Simulation summary

zinc blende GaAs, substitutional tin impurity at the gallium site complexed with a substitutional nitrogen impurity at the arsenic site, charge 0, spin 1/2, about C3v symmetry, nucleus: As with 4 Ga at 2.46 Å, 8.27 Å from the atom with the most spin, mean of 3 alike
functional: r²SCAN on HSE06 geometries
remark: a mean over unlike nuclei or directions; the isotropic part lacks core polarization; in a test radical the isotropic part was over 25% off the all-electron value
isotropic hyperfine coupling to arsenic-75: 58.2 MHz
axial hyperfine interaction parameter b for ⁷⁵As (where A∥ = a + 2b): 5.11 MHz